DFT results

La-Sc-Zn compound LaScZn2 [P4/mmm, no. 123], (110) surface plane, 9.7 Å film / HSE06 (remark: doubtful: it includes the strain energy of another functional's geometry) / specific surface energy 1.01 J/m2
Ta-Nb compound Ta3Nb4 [I4/mmm, no. 139], (110) surface plane, 4.6 Å film / r²SCAN / specific surface energy 2.36 J/m2